Computed values

r2SCAN run on monoclinic HfO2 (P21/c), Sc on Hf's site next to interstitial Cu, net spin 1 μB at charge -1 and 0 μB at charge -2 (remark: one charge is never the lowest (negative U); the host also self-traps holes; such energies were too low in their lab check) finished: vertical photoluminescence energy for hole capture at charge -2 = 3.13 eV
HSE06 ΔSCF on r2SCAN geometries run on hexagonal GeO2, F_O-F_O, charge 0, atom: F with 1 Ge at 1.78 Å, part of the defect (remark: such values missed their lab check, which had only other elements) finished: F 1s BE shift referenced to the fluorine-on-oxygen defect with charge +1 = -3.37 eV
r2SCAN on HSE06 geometries run on zinc-blende SiGe, Nb_Si defect, an ordered alloy, charge -1, spin 1, about Td symmetry, nucleus: Si with 4 Ge at 2.39 to 2.40 Å, 7.87 Å from the atom with the most spin, mean of 12 alike (remark: the isotropic part lacks core polarization) finished: isotropic hyperfine interaction with the ²⁹Si nucleus = -1.10 MHz, ²⁹Si anisotropic hyperfine parameter b (with A∥ = a + 2b) = 0.07 MHz
rev-vdW-DF2 run on a-InGaZnO4, bare surface, band of the umbrella of CH3 bonded to Ga (one mode per cell) at the reacting site before the step AlMe2* → AlMe* + Me* (earlier: AlMe3 monomer dissociates at its bond to Me), 1.2 nm² cell (remark: not checked against measurements; one small patch, and a learned potential made the glass) finished: IR intensity per cell with the field normal to the surface = 0.2 km/mol